Simulation summary

V2OF8 (Cc)
functional: r2SCAN+U+rVV10
interlayer sliding barrier: 1.61 meV Å⁻²

Mn5FeCr6N12 (P4/mmm)
functional: r²SCAN
maximum local moment m_max: 3.37 μB
μ_0M_s: 0.00 T
absolute DOS spin polarization at E_F: 0.00 %
energy by which FM order is favored over the best competing order: -131 meV per magnetic atom

Dy₉Pr₆H₄O₁₅F₁₁ (Amm2)
functional: HSE
remark: 4f levels left out
calculated band-gap energy: 3.7 eV

BeMgSe₂ (I4̄2d)
functional: HSE
calculated E_g (direct): 3.65 eV
calculated E_g (with SOC): 3.52 eV
crystallographic density D_x: 3.72 g/cm³
energy above the lowest-energy combination of other phases: 45 meV atom⁻¹

RhAuPb2 (P-3m1)
functional: r²SCAN
crystallographic density D_x: 13.05 g/cm³
energy above the lowest-energy combination of other phases: 31 meV atom⁻¹
cohesive energy (E_coh): 3.73 eV per atom
density of states at the Fermi energy: 0.57 per eV per atom

AlCo₅Y₁₂(010) slab (Immm)
functional: r²SCAN
remark: on (010), next to Y
r2SCAN E_act for CH₄_ads dissociation: 0.72 eV
r²SCAN barrier height E_b for dissociative chemisorption of gaseous CH₄: 0.59 eV
E_TS for CH₄ dissociation in r2SCAN: 0.59 eV

CaSrNaSiO₄F (P2₁/c)
functional: r²SCAN
volume: 14 Å3/atom

AlVFe₂ (R3m), neutral point defect v_Fe, Fe-rich
functional: r²SCAN
E_form: 1.4 eV

Rh₄GeSbAs₂ (Pm)
functional: r2SCAN+rVV10
volume: 16 Å3/atom

Nb₂LiO₅ (Cmcm)
functional: r²SCAN
rigidity modulus: 50 GPa
elastic modulus: 134 GPa

Al₃LaC₃ (P6̄m2)
functional: r²SCAN
volume: 13 Å3/atom

AlTi4N4 (P63/mmc)
functional: r²SCAN
rigidity modulus: 182 GPa
elastic modulus: 438 GPa